Simulation summary

compound  space group  system  theory  remark  result
Pb2CaBiBr2Cl  P4/mmm, #123  -  LDA  -  near-Fermi-level density of states (DOS, window half-width ≈ 0.2 eV) 0.204 states/eV per atom; Voigt–Reuss–Hill shear modulus 13.49 GPa; aggregate Young's modulus Y (VRH) 36.09 GPa; elastic modulus C11 82.20 GPa; elastic modulus C12 18.56 GPa; elastic modulus C13 12.86 GPa
GaPS2Se2  C2, #5  in the unit cell of InPS2Se2  r²SCAN+D3(BJ)  without LO-TO splitting  highest Γ-point phonon frequency 520 cm-1
HgZn3Te4  P3m1  -  r2SCAN  -  min. optical phonon freq. at Γ (imag. as negative) 22.74 cm-1
Zr2Au4ZnAl  P-3m1, #164  -  HSE06  -  near-Fermi-level density of states (DOS, window half-width ≈ 0.2 eV) 0.289 states/eV per atom